First-principles data

PbSnSeS [Pmc21]; r2SCAN+rVV10; magnetic moment: 0.0 μB/atom
Na3YV2O8 [P-3m1, #164]; r2SCAN+rVV10; formation energy: -2.7 eV/atom
AgMnF4 [P21/c, #14]; r2SCAN+rVV10; spin polarisation of a current along its best direction: 0.0 %; largest altermagnetic splitting: 0.00 eV; mean altermagnetic splitting: 0.000 eV; lead of the best altermagnetic order over the best other: -15.6 meV per magnetic atom
NiSnF6 [R-3, #148]; r2SCAN+rVV10; calculated least direct gap: 3.24 eV
KCuCo2Se3 [Fmmm]; r2SCAN; density: 4.77 g/cm³; energy above competing phases: 38 meV/atom; cohesive energy: 3.63 eV/atom
cobalt metaborate [C2/c, #15]; r2SCAN+U; density: 4.35 g/cm³; energy above competing phases: 47 meV/atom
LaTaO3(TeO3) [P21/m, #11]; PBE; formation energy: -2.4 eV/atom
calcium zirconium oxide [R3c, #161]; DD-r2SCANH with spin-orbit coupling; excess of the least direct gap over the band gap by DD-r2SCANH: 0.10 eV